First-principles data

crystal & space group & case & theory & remark & result \\
\hline
inward migration of oxygen at the Al/Rh-terminated (110) surface of RhAl & - & initial state: most stable surface site, final state: most stable subsurface site down to 2.15 Å, moving atom: the most weakly adsorbed of 4 O per cell (5.3 nm⁻²), others remain adsorbed & BEEF-vdW + harmonic transition-state theory on rescaled rev-vdW-DF2 geometries and vibrations & not checked against measurements & log10 of the rate constant in s⁻¹ (200 °C) -11.8; log10 of the rate constant in s⁻¹ (300 °C) -7.5; log10 of the rate constant in s⁻¹ (400 °C) -4.5 \\
α-cristobalite SiO2(101) surface with 4.9 single silanols/nm² & - & etch step (*NH)SiF3 + HF(g) + H2O(g) → *NH2 + H2O(g) + SiF4(g) (HF breaking the last Si-N back bond, with H2O as the proton's relay), cell area 1.63 nm² & r2SCAN+rVV10 & not checked against measurements & co-adsorption energy of both molecules before reaction (negative if bound) -1.35 eV; reaction energy (from the separated reactants to the separated products) -0.66 eV; reaction energy (from the separated reactants to the adsorbed products, before desorption) -1.48 eV; desorption energy of both gaseous products 0.82 eV \\
the reaction Al(C2H5)Cl2* → AlCl2* + C2H5* on Al-terminated γ-TiAl(110) & - & - & optB88-vdW//rev-vdW-DF2 & this method puts whole depositions too far uphill & reaction energy (each species adsorbed separately) 0.31 eV \\
CH2CH2CH2C adsorbed on the Ru (0001) facet & - & - & r2SCAN+rVV10//rev-vdW-DF2 & the same calculation in rev-vdW-DF2 missed its lab check & formation energy (against CH4(g) and H2(g)) 2.40 eV \\
Al3Zr & Pm-3m, cubic & Zr monovacancy & PBEsol + dilute-defect thermodynamics & the same calculation in r2SCAN missed its lab check on diffusion in compounds & effective (Arrhenius) formation energy at 300 °C (stoichiometric crystal) 0.77 eV; effective (Arrhenius) formation energy at 300 °C (0.2 at.% excess Al) 0.00 eV; effective (Arrhenius) formation energy at 300 °C (0.2 at.% excess Zr) 1.41 eV \\
gaseous SiHCl2 & - & name: dichlorosilyl radical & binary-encounter-Bethe (BEB) theory on Hartree-Fock orbitals with an ωB97M-V threshold & not checked against measurements & total electron-impact ionization cross section at 70 eV 9.51 Å²; total electron-impact ionization cross section at 100 eV 9.03 Å²; total electron-impact ionization cross section at 200 eV 6.88 Å²; total electron-impact ionization cross section at 500 eV 3.90 Å²; total electron-impact ionization cross section at 1000 eV 2.32 Å² \\
gas-phase reaction WOF4(NHMe2) → WOF4 + HNMe2 & - & - & a collision-limit estimate on CCSD(T)//PBE0-D3(BJ) & not checked against measurements & log10 of an upper bound on the high-pressure rate constant in s⁻¹ (200 °C) 4.5; log10 of an upper bound on the high-pressure rate constant in s⁻¹ (300 °C) 6.9; log10 of an upper bound on the high-pressure rate constant in s⁻¹ (400 °C) 8.6 \\
dissociative ionization of gas-phase SeO2Cl by electron impact to give SeO2⁺ + Cl + 2e⁻ & - & - & r2SCAN-D4//ωB97X-D3(BJ) & not checked against measurements & thermochemical threshold energy at 0 K 12.42 eV \\
Pt & Fm-3m, cubic & 1/6[11-2](111) slip, on the plane adjacent to an intrinsic stacking fault (twinning path) & DFT-r2SCAN & - & slip vector length 1.609 Å \\
Tc–Te pair (neutral atoms, isolated) & - & lowest electronic state found, positive when Te carries the partial positive charge & scalar-relativistic r2SCAN & - & dipole moment (0.8 Å apart) 2.65 D; dipole moment (0.9 Å apart) 1.81 D; dipole moment (1 Å apart) 1.59 D; dipole moment (1.1 Å apart) 1.31 D; dipole moment (1.2 Å apart) 0.86 D; dipole moment (1.3 Å apart) 1.90 D \\
N on O's site in amorphous InGaZnO4 (cooled at 3 K/ps) & - & at an O site originally bonded to Ga at 1.85 Å, Zn at 1.96 Å, In at 2.16 Å, In at 2.38 Å & HISS & a learned potential made the glass; not checked against measurements, and a related check on crystals missed; a single hole may be bound too weakly; one site in one model & effective correlation energy U -1.11 eV \\
beta-Ga2O3 & C2/m, monoclinic & substitutional Co on the Ga site, octahedral Ga site, neutral charge state, defect concentration 1 × 10²⁰ cm⁻³, directionally averaged & PBEsol (partly with r2SCAN force constants) + T-matrix and Boltzmann transport & the same calculation in r2SCAN missed its lab check & lattice thermal conductivity at 300 K (with only the defect's mass change) 16.9 W/(m K); lattice thermal conductivity at 300 K (with only the defect's force-constant change) 16.3 W/(m K) \\
amorphous In-Ga-Zn oxide (In:Ga:Zn = 1:1:4) & - & O atom (neighbours Zn at 1.90 Å (which has 3 O), Ga at 1.93 Å (5 O), In at 2.16 Å (4 O); 2.15 Å from the defect) at an O vacancy (charge +2; the missing O was bonded to 1 In and 3 Zn; nearest metals In at 1.6 Å, Zn at 2.5 Å, Zn at 2.5 Å, Zn at 2.7 Å and Ga at 3.0 Å), 1 eV broadening, energy scale calibrated to ZnO's measured peak & LAK with a full core hole on r2SCAN geometries & not checked against measurements; a learned potential made the glass & peak cross-section of the O K-edge absorption (1st of 5 peaks) 0.93 Mb; peak cross-section of the O K-edge absorption (2nd of 5 peaks) 0.63 Mb; peak cross-section of the O K-edge absorption (3rd of 5 peaks) 0.68 Mb; peak cross-section of the O K-edge absorption (4th of 5 peaks) 0.52 Mb; peak cross-section of the O K-edge absorption (5th of 5 peaks) 0.55 Mb \\
O vacancy holding two H in amorphous In-Ga-Zn oxide (In:Ga:Zn = 10:1:1) & - & - & DFT-HSE06 & a learned potential made the glass; not checked against measurements & standard deviation over sites of the reaction energy per H of filling the vacancy from H2 gas (charge 0 when empty and 0 when filled, Fermi level at the conduction band minimum) 0.23 eV; standard deviation over sites of the reaction energy per H of filling the vacancy from H2 gas (charge +2 when empty and 0 when filled, Fermi level at the conduction band minimum) 0.36 eV \\
Si(001)-2×1 surface without adsorbates & - & band of the bend of CH bonded to three Si (2 modes per cell) at the reacting site after the step PH3(g) → PH2* + H* (at the two atoms of one dimer (bare Si and bare C)), 2.4 nm² surface cell & r2SCAN+rVV10 & not checked against measurements; this method's intensities are noisy on Si and Ge, and weak ones by twofold or more; the product may have lower forms & infrared intensity (per cell, field normal to the surface) 1.8 km/mol \\
rutile SnO2 & P42/mnm & Zn on Sn's site next to a vacancy of O, charge 0 & DFT-r2SCAN & such values missed their lab check, which had only other elements & initial-state Sn 3d binding-energy shift from the perfect crystal (one atom 2.7 Å from the defect's centre) 0.48 eV; initial-state Sn 3d binding-energy shift from the perfect crystal (one atom 3.2 Å from the defect's centre) 0.62 eV; initial-state Sn 3d binding-energy shift from the perfect crystal (one atom 3.9 Å from the defect's centre) -0.48 eV \\
a-Si3N4 surface bearing 4.3 NH2 groups and 4.3 NH groups per nm² & - & tetraisopropoxohafnium adsorbed on a full inhibitor layer of acetic acid (bound by AcOH + NH2* → C2H3O2* + NH3; 4.3 per nm²), less one molecule per cell,, cell footprint 1.16 nm², gas pressure set to 10 Pa & transition-state theory on ωB97M-V//r2SCAN+rVV10 & not checked against measurements; crowded by its periodic images; one patch of a glass that a learned potential made; the slab has a lower form; with estimated vibrations & log10 of the equilibrium fractional coverage by the intact molecule, ignoring reactions (250 °C) -4.9 \\
MoO2(HCl)NCl on β-Mo2N(001) with both Mo and N atoms in the terminating layer & - & - & rev-vdW-DF2 & some starts fell apart, so it may be short-lived & shortest bond from adsorbate Mo to surface Mo 2.68 Å; shortest bond from adsorbate Cl to surface Mo 2.44 Å; shortest bond from adsorbate N to surface Mo 1.75 Å; shortest bond from adsorbate O to surface Mo 1.98 Å; longest Mo-Cl bond length within the adsorbate 2.81 Å; Cl-H bond length within the adsorbate 1.31 Å \\
exchange reaction TaF5(g) + SiH2I2(g) → TaF4I(g) + SiH2FI(g) & - & - & ωB97M-V//ωB97X-D3(BJ) & - & Eckart tunneling factor at the highest transition state (100 °C) 1; Eckart tunneling factor at the highest transition state (200 °C) 1; Eckart tunneling factor at the highest transition state (300 °C) 1; Eckart tunneling factor at the highest transition state (400 °C) 1 \\
indium zinc oxide (amorphous, 5 In per 1 Zn) & - & Zn atom (bonded to 5 O at 2.02 to 2.07 Å), pristine structure from quench run 1 & HSE06 on r2SCAN geometries & such values missed their lab check; a learned potential made the glass & quadrupole coupling C_Q of ⁶⁷Zn 17.7 MHz \\
indium zinc oxide (amorphous, 1 In per 3 Zn) & - & O atom (bonded to 2 In and 1 Zn at 2.00 to 2.12 Å), pristine structure from quench run 3 & r2SCAN with semicore states & such values missed their lab check; a learned potential made the glass & quadrupole coupling C_Q of ¹⁷O 4.04 MHz \\
indium zinc oxide (amorphous, 1 In per 1 Zn) & - & Zn atom (bonded to 4 O at 1.96 to 2.03 Å), pristine structure from quench run 1 & LAK on r2SCAN geometries & such values missed their lab check; a learned potential made the glass & quadrupole coupling C_Q of ⁶⁷Zn 9.6 MHz \\
Σ5 (310)[001] symmetric tilt GB in CsCl-type RuAl with Ag on Al sites & - & solute coverage of 1.18 nm⁻² & DFT-r2SCAN & - & shortest Ag-Al distance 2.39 Å; shortest Ag-Ru distance 2.73 Å; Bader charge of the Ag solute -0.52 e; expansion normal to the boundary, relative to the clean one 0.02 Å \\
amorphous phase of In-Ga-Zn-O with 1:2:1 cation stoichiometry & - & O atom (neighbours Ga at 1.83 Å (which has 4 O), Ga at 2.02 Å (5 O), In at 2.29 Å (5 O), In at 2.49 Å (5 O); 2.78 Å from the defect) at an O vacancy holding two H (charge 0; as two H on metals; the missing O was bonded to 3 In; nearest metals In at 2.1 Å, In at 2.1 Å, In at 2.1 Å, Ga at 3.2 Å and Zn at 3.7 Å) & HSE06 on r2SCAN geometries & such values missed their lab check; a learned potential made the glass & quadrupole coupling C_Q of ¹⁷O -3.07 MHz; field-gradient asymmetry η 0.14 \\
removal of one bromine atom from an isolated MnOBr molecule to leave MnO & - & - & B2GP-PLYP-D3(BJ)//ωB97X-D3(BJ) & not checked against measurements & bond dissociation energy at 0 K 3.39 eV \\
dissociative ionization of gas-phase ReO2Br by electron impact to give ReO2⁺ + Br + 2e⁻ & - & - & CCSD(T)//ωB97X-D3(BJ) & not checked against measurements; some of this molecule's thresholds have a large triples correction; a ground state's spin is unsure & thermochemical threshold energy at 0 K 13.33 eV \\
diffusion of C atoms along the Σ5 (310) symmetric tilt grain boundary ([001] tilt axis) in bcc Mo & - & - & RPBE & the same calculation in r2SCAN missed its lab check & energy of the substitutional C above the most stable state of C there 2.14 eV; energy of the interstitial C above the most stable state of C there 0.00 eV \\
hydrogen interstitial close to the amorphous HfO2/amorphous Al2O3 interface & - & distance to interface 2 = 1.9 Å, in a-Al2O3, CN(O) = 1 at q = +1, CN(Hf) = 2 at q = -1 & DFT-HSE06 & one site in one model; a metastable level; the H stays a proton, with its electrons on the stack's own atoms; its depth differs with its charge; this method missed its lab check; includes rebonding & vertical level above valence band of amorphous HfO2 (charge 0 to -1) 5.36 eV; relaxation energy after the vertical transition (charge 0 to -1) 2.90 eV; vertical level above valence band of amorphous HfO2 (charge -1 to 0) 0.13 eV; relaxation energy after the vertical transition (charge -1 to 0) 2.33 eV; mass-weighted displacement ΔQ between the charge states (0/-1) 13.6 amu^½ Å \\
amorphous HfO2 with 6.7 OH per nm² & - & reaction O-H* + Ru(cymene)(chd) → O-Ru(cymene)(chd·H)* (Ru(cymene)(chd) = (1,3-cyclohexadiene)(p-cymene)ruthenium), 1.19 nm² cell, gas at 10 Pa & transition-state theory on ωB97M-V//r2SCAN+rVV10 & r2SCAN+rVV10 missed its lab check on sticking probabilities; a lower path may exist; one patch of a glass that a learned potential made; the product can fall back, so it assumes a further step that takes 1 s & log10 of the net rate per site in s⁻¹, ignoring competing reactions (150 °C) -8.1; log10 of the net rate per site in s⁻¹, ignoring competing reactions (250 °C) -7.1; log10 of the net rate per site in s⁻¹, ignoring competing reactions (350 °C) -8.3; log10 of the net rate per site in s⁻¹, ignoring competing reactions (450 °C) -9.4 \\
bixbyite In2O3 & Ia-3 & F on O's site next to Mg on In's site, charge +1, spin 1/2, on the In site with 6 O at a mean 2.18 Å, about C1 symmetry, nucleus: In with 5 O at 2.08 to 2.19 Å, 2.57 Å from the atom with the most spin & DD-PBE0 on HSE06 geometries & the isotropic part lacks core polarization & isotropic ¹¹⁵In hyperfine coupling a -220 MHz; axial ¹¹⁵In hyperfine coupling b (A∥ = a + 2b) 1.20 MHz \\
5L-WSe2 in the AbA-BcB-AbA-BcB-AbA configuration & - & anion positions in capital letters, lowest atomic plane first & DFT (LDA) & not checked against measurements & valence band maximum relative to the vacuum above -5.027 eV; conduction band minimum relative to the vacuum above -4.045 eV \\
NO adsorbed on Si-terminated CoSi2(111) precovered with 2.7 Co per nm² & - & supercell area of 1.12 nm² & r2SCAN+rVV10//rev-vdW-DF2 & the same calculation in rev-vdW-DF2 missed its lab check on clean surfaces; may include the slab's own magnetism; the program warned about an electronic state & adsorption energy (negative if bound) -2.64 eV; change in adsorption energy from the clean surface (positive if weaker) -0.94 eV \\